Formula	Space group	System	Functional	Remark	Result
WV₂	P-3m1, no. 164	(10-10) surface plane, 7.3 Å thick layer	DFT-r2SCAN	-	density of states within about 0.2 eV of the Fermi level 1.161 states/eV per atom
Ag2Al3	R-3m	-	DFT-HSE06	-	density of states within about 0.2 eV of the Fermi level 0.192 states/eV per atom
Ru₂SrGe₂	I4/mmm, no. 139	(101) surface plane, 11.9 Å thick layer	OFR2	-	density of states within about 0.2 eV of the Fermi level 0.557 states/eV per atom
Sr2Au	Pnnm	(001) surface, 4.5 Å film	BLYP	-	density of states within about 0.2 eV of the Fermi level 0.877 states/eV per atom
In₂ZnPd₂	-	slab cut parallel to the (100) plane, ~10 Å thick, indexed on the ordered crystal's axes, outermost In replaced by Tl	HISS+SOC	-	density of states within about 0.2 eV of the Fermi level 0.360 states/eV per atom
In₅P₃As₂	R-3m, no. 166	-	DFT-HSE06	-	density of states within about 0.2 eV of the Fermi level 0.396 states/eV per atom
PdZrSc₂	P4/mmm, no. 123	(110) surface plane, 7.0 Å thick layer	HISS	-	density of states within about 0.2 eV of the Fermi level 0.964 states/eV per atom
MoWVGe₆	Fmm2, no. 42	(100) surface plane, 7.0 Å thick layer	DFT-r2SCAN	-	density of states within about 0.2 eV of the Fermi level 0.587 states/eV per atom; spin polarisation near the Fermi level -7.55 %; largest spin moment on one atom 2.192 μB
RhWV₂	P4/mmm, no. 123	(110) surface plane, 4.3 Å thick layer	HISS+SOC	-	density of states within about 0.2 eV of the Fermi level 0.540 states/eV per atom
Co₃RhRu₂	P3m1, no. 156	(11-20) surface plane, 7.9 Å thick layer	DFT-PBEsol	-	density of states within about 0.2 eV of the Fermi level 1.323 states/eV per atom; spin polarisation near the Fermi level -27.29 %; largest spin moment on one atom 1.945 μB
In₅Y₄Ba	P4/mmm, no. 123	-	r2SCAN+SOC	doubtful	density of states within about 0.2 eV of the Fermi level 0.520 states/eV per atom
Ga₄NiTi₅	P4/mmm, no. 123	(110) surface plane, 3.9 Å thick layer	DFT-PBEsol	doubtful	density of states within about 0.2 eV of the Fermi level 0.977 states/eV per atom